Simulation summary

formula  case  functional  remark  stable charge state at the a-InGa$_3$Zn$_2$O$_8$ VBM [e]  stable charge state at the CBM of amorphous InGa$_3$Zn$_2$O$_8$ [e]
an O vacancy with added S near the interface of amorphous Al2O3 on amorphous InGa3Zn2O8  0.7 Å into the amorphous Al2O3 from interface 1  HSE06  one site in one model; shallow levels aren't counted; includes a wider rearrangement of the stack; its depth differs with its charge  4  0.00